Simulation summary

ZrRh2Li in P4/mmm, +1.2% shear strain between [110] and [001]; HSE12 (remark: without LO-TO splitting); highest-frequency Γ mode without LO–TO splitting: 454 cm⁻¹